Ag1 Al1 Co1 in P3m1 by r²SCAN → magnetic moment per atom 0.60 μB per atom
Co3 Mo1 Ru6 in P3m1, +1% biaxial strain in the (10-10) plane by r²SCAN → magnetic moment per atom 0.57 μB per atom
C14H16Cu2N8S4 in P-1, at 1.5 GPa by LDA → magnetic moment per atom 0.05 μB per atom
Ag1 Ni1 in Pmma by r²SCAN → magnetic moment per atom 0.26 μB per atom